Simulation summary

We ran PBEsol on a 2D sheet of InGaSe$_{2}$ (+4.8% biaxial strain in its plane) (remark: without LO-TO splitting) and found that its top optical phonon is 246 cm-1.